Co2Cu4NiPt(11-20) surface [P3m1], 6.4 Å thick film / r2SCAN / average nearest-neighbour interatomic distance 2.417 Å / height difference between the highest and lowest nuclei in the film 5.502 Å / min. internuclear distance 2.286 Å
Ir2Si2Y [Cmme], Zr at the Y position (ZrY), substitution level 1/6 / PBEsol / substitutional energy 0.66 eV
As4GaIn5Sb2 [Pmm2], neutral As monovacancy (VAs) (site 2 of 4), 24 atoms per supercell, pure elements as reference / PBEsol+D3(BJ) (remark: doubtful: it includes the strain energy of another functional's geometry) / ΔE_f 2.60 eV
Sb2SrZn(100) surface [I4/mmm], 10.9 Å thick film / HISS / theoretical band gap 0.00 eV
Ta2AuAl [P4mm], (110) surface, 4.0 Å film / PBEsol / electron work function 4.63 eV
Ga3InSe4 [Cm], free-standing 2D crystal, layer count 1 / SCAN+rVV10 (remark: doubtful: it includes the strain energy of another functional's geometry) / E_f -0.55 eV per atom
Ag4Au(110) surface [I4/m], 13.6 Å thick film / r2SCAN (remark: doubtful) / DOS near E_F (about ±0.2 eV) 0.319 states/eV per atom
Cl2PRh [P3m1] / rVV10 / lowest zone-center optical phonon frequency (negative if imaginary) 102.8 cm⁻¹
FMgNaO4S [C2/c], neutral F monovacancy (VF), 32 atoms per supercell, pure elements as reference / PBEsol / ΔE_f 6.68 eV
CoFe6MnNi16 [Cmmm] / PET-OMat-S (machine-learned potential) / atomic volume 11.1 A^3/atom
Hf2YZn6 [P6/mmm], neutral antisite Y on the Zn sublattice (YZn), 27 atoms per supercell, pure elements as reference / PBEsol / ΔE_f 2.28 eV
epsilon-indium sulphide(11-20) surface, 9.9 Å thick film / LDA / theoretical lowest direct bandgap 0.512 eV; vs lab value: bulk In2S3 (β, tetragonal, spinel type, I41/amd): smallest direct gap = 2.03 eV
Pt2S2Se4Zr [Cm] / rVV10 / E_f -0.72 eV per atom
As2Ba4ClI [P2/m], Br at the Cl position (BrCl), substitution level 1/4 / GAM (remark: doubtful: it includes the strain energy of another functional's geometry) / substitutional energy 0.21 eV
Nb4SnC2P [P-6m2], (11-20) surface, 6.5 Å film / PBEsol / DOS near E_F (about ±0.2 eV) 0.624 states/eV per atom
CaNiPd3Ga6 [P-6m2] / PET-OMat-S (machine-learned potential) / bulk elastic modulus 97 GPa
NiRh3Ru4(11-20) surface [P-6m2], 6.7 Å thick film / PBEsol / net spin moment 0.10 μB/atom
Cd3ZnS3Te [R3m] / PET-MAD-S 1.6 (machine-learned potential) / atomic volume 26.0 A^3/atom
Ag2Pd3Pt, (001) thin film, about 8 Å thick, orientation given in the ordered crystal's axes, with gold in place of the outermost silver / MS-B86bl / electron work function 5.02 eV
InNbS2(11-20) surface [P-6m2], 8.2 Å thick film / PBEsol / theoretical band gap 0.00 eV
CoMo3V4 [P4/mmm], W at the Mo position (W_Mo) (8-fold site), substitution level 1/12 / PBEsol+DMFT / highest long-lived on-site d-electron moment in the paramagnetic (PM) phase 0.518 Bohr magnetons / max. instantaneous d moment 1.882 Bohr magnetons
Ag6Al [R-3] / EAM (force field) / atomic volume 16.9 A^3/atom
Ag2CuS4Sb [I-42m], P at the S position (PS), substitution level 1/16 / PBEsol / substitutional energy 0.86 eV
FeGa7N [I4mm] / PBEsol / atomic volume 15.4 A^3/atom